Calculated properties

## AsGeInO₆ in P321
DD-r²SCANH with spin-orbit coupling results
computed band gap: 4.88 eV

## Si₄Y₅ in Pnma, (121) face
LDA results
specific surface energy: 1.44 J m-2

## Ga₂Mg₃O₁₈Te₄ in P321
r2SCAN results
magnetic moment per atom: 0.00 μB per atom

## Ba₉O₃₀Sn₁₁ in P1, (001) face
r2SCAN results
specific surface energy: 1.14 J m-2

## CdFePt₂ in P4/mmm
r2SCAN results
density ρ: 14.93 g/cm^3
E_compound − E_competing phases: -5 meV per atom
cohesive energy: 4.65 eV atom⁻¹
electronic density of states at the Fermi level N(EF): 0.28 per eV per atom

## AuLuO₂ in P6₃/mmc
r2SCAN results
incompressibility: 134 GPa

## Cs₂F₄Sn in Cmcm, (010) face
DD-RSH-CAM, as a correction to r²SCAN results
remark: about 1.2 eV less on a face of like energy
DD-RSH-CAM ionization energy (IE) of the lowest-energy facet: 5.83 eV
electron affinity χ calculated with DD-RSH-CAM: 1.60 eV

## Ag₃Rh in Cmmm, no spin
r2SCAN results
density ρ: 10.92 g/cm^3
cohesive energy: 3.34 eV atom⁻¹
electronic density of states at the Fermi level N(EF): 0.73 per eV per atom

## B₂O₂RbSc₂ in P6̄m2
r2SCAN results
density ρ: 4.32 g/cm^3
cohesive energy: 5.79 eV atom⁻¹
electronic density of states at the Fermi level N(EF): 0.147 per eV per atom

## barite-type BaCrO₄
r²SCAN+U results
density ρ: 4.55 g/cm^3
E_compound − E_competing phases: -171 meV per atom
lab value: density 4.498 g/cm³ (orthorhombic, 288 K)

## MnBe2P2 in P42/nmc
r2SCAN results
maximum local moment m_max: 3.97 μ_B
saturation magnetic polarisation Js: 0.00 T
magnetic energy difference ΔE = E_other − EFM (lowest-energy other order): -204 meV per magnetic atom

## CuGdO₃ in R3̄c
HSE06 results
magnetic moment per atom: 0.00 μB per atom

## AsLaO₃ in P2₁/m
r²SCAN+rVV10 results
enthalpy of formation: -2.73 eV atom⁻¹

## Ca2NF in I41/amd
r²SCAN+U ΔSCF, scaled to measurement results
estimated energy of the first Ce³⁺ 4f–5d absorption band: 1.98 eV

## KO₆Rb₃Te₂ in P3̄
r²SCAN+rVV10 results
enthalpy of formation: -1.67 eV atom⁻¹

## Pa4SeS in P4/nmm
r²SCAN+D4 results
volume per atom: 23.6 Å³ per atom